DFT results

HISS gives the point defect W_Hf in monoclinic HfO2 (P2_1/c) (net spin 0 μB at charge +2 and 1 μB at charge +1) (remark: the host also self-traps holes; such barriers missed their lab check, and real ones can be far lower) an E_b,p (classical, CC diagram, q = +1 before capture) of 1.34 eV and a Marcus activation energy for hole capture by the defect in charge state +1 of 1.13 eV. r²SCAN+rVV10 gives a Si atom (bonded to 2 H, and to O of the surface) of intact adsorbed SiH2 on (0001)-oriented α-Al2O3 with its surface hydroxylated to 15.3 bridging OH per nm² (coverage 0.73 per nm²) a smallest bonded Si–H distance of 1.52 Å, a d_max(Si–H) of 1.53 Å, a Si(adsorbate)-O(surface) bond distance of 1.87 Å and a vertical distance above the highest heavy atom of the adsorbate-free surface of 1.9 Å. rev-vdW-DF2 gives SiHCl* → SiCl* + H* on W(110) a d_TS(Si-H), breaking bond of 1.95 Å, an abs(ν_imag) at the TS, rigid slab of 423 cm⁻¹, a net QTAIM charge on the adsorbate in the transition state of -0.50 e and a zero-point energy correction to the forward activation energy of -0.05 eV. a collision-limit estimate on ωB97M(2)//PBE0-D3(BJ) gives the gas-phase reaction SnMe3(OH) → SnMe3 + OH (remark: not checked against measurements) a common logarithm of an upper bound on the high-pressure-limit rate constant in s⁻¹ at 200 °C of -27.4, a common logarithm of an upper bound on the high-pressure-limit rate constant in s⁻¹ at 300 °C of -19.6 and a common logarithm of an upper bound on the high-pressure-limit rate constant in s⁻¹ at 400 °C of -14.2.